TiNbPdZn (P4mm); r²SCAN; volume 15.8 Å³/atom
intermetallic TiNiRhGa (#119); r²SCAN; distance between the nearest nickel and gallium atoms 2.62 angstrom; distance between the nearest titanium and nickel atoms 2.62 angstrom; distance between the nearest titanium and rhodium atoms 2.62 angstrom